{"compound": "Pt3Zn3Al2", "space_group": "Pm", "method": "DFT (LDA)", "N(E) within ~0.4 eV of EF [states/eV per atom]": 0.293}
{"compound": "L21 NbRu2Al", "system": "zinc-for-aluminum substitution (Zn_Al), 1-in-8 replacement", "method": "DFT-r2SCAN", "N(E) within ~0.4 eV of EF [states/eV per atom]": 0.239}
{"compound": "ZrTiSi4", "space_group": "Amm2", "method": "r²SCAN+SOC", "N(E) within ~0.4 eV of EF [states/eV per atom]": 0.260}
{"compound": "Fe2VN3", "space_group": "P3m1", "system": "Nb substituting for V, 1 in 4", "method": "DFT (LDA)", "remark": "doubtful", "N(E) within ~0.4 eV of EF [states/eV per atom]": 0.730}
{"compound": "Y2CH2", "space_group": "P-3m1", "system": "nitrogen-for-carbon substitution (N_C), 1-in-6 replacement", "method": "LDA (VWN)", "N(E) within ~0.4 eV of EF [states/eV per atom]": 0.197}
{"compound": "TaW3S7Se", "space_group": "P3m1", "system": "neutral tungsten vacancy (V_W) (site 2 of 3), 36 atoms per supercell", "method": "PBE+D3(BJ)", "N(E) within ~0.4 eV of EF [states/eV per atom]": 0.276}
{"compound": "Mg3ZnN", "space_group": "R-3m", "system": "cobalt-for-zinc substitution (Co_Zn), 1-in-7 replacement", "method": "DFT-PBE", "N(E) within ~0.4 eV of EF [states/eV per atom]": 0.382, "spin polarization near EF [%]": -17.80, "total spin moment per cell [μ_B]": 0.827, "maximum atom-resolved spin moment [μ_B]": 1.163}
{"compound": "NiAs-type NiBi", "space_group": "P63/mmc", "system": "(11-20) surface, 6.2 Å film", "method": "DFT-r2SCAN", "N(E) within ~0.4 eV of EF [states/eV per atom]": 0.727}
{"compound": "AgAu4In5", "space_group": "Pm", "method": "DFT (LDA)", "N(E) within ~0.4 eV of EF [states/eV per atom]": 0.320}
{"compound": "rock-salt ZrN", "space_group": "Fm-3m", "system": "C substituting for N, 1 in 16", "method": "rVV10", "N(E) within ~0.4 eV of EF [states/eV per atom]": 0.335}
{"compound": "Hf2Ti2C3N", "space_group": "R-3m", "method": "DFT-r2SCAN", "N(E) within ~0.4 eV of EF [states/eV per atom]": 0.206}
{"compound": "Ti3Co3SiGe2", "space_group": "P-6", "method": "DFT-PBE", "N(E) within ~0.4 eV of EF [states/eV per atom]": 0.767, "spin polarization near EF [%]": 3.09, "maximum atom-resolved spin moment [μ_B]": 0.177}
{"compound": "InGa6As2Sb5", "space_group": "R3m", "method": "DFT-r2SCAN", "N(E) within ~0.4 eV of EF [states/eV per atom]": 0.037}
{"compound": "theta-tantalum nitride", "system": "sulfur-for-nitrogen substitution (S_N), 1-in-18 replacement", "method": "DFT (LDA)", "N(E) within ~0.4 eV of EF [states/eV per atom]": 0.081}
{"compound": "TaRuCo2", "space_group": "P4/mmm", "system": "palladium-for-ruthenium substitution (Pd_Ru), 25% Pd substitution", "method": "DFT-PBE", "N(E) within ~0.4 eV of EF [states/eV per atom]": 1.050}
{"compound": "manganese disulfide", "space_group": "Fd-3m", "system": "chromium-for-manganese substitution (Cr_Mn), 25% Cr substitution", "method": "MS2", "N(E) within ~0.4 eV of EF [states/eV per atom]": 0.300, "total spin moment per cell [μ_B]": 11.06, "maximum atom-resolved spin moment [μ_B]": 2.884}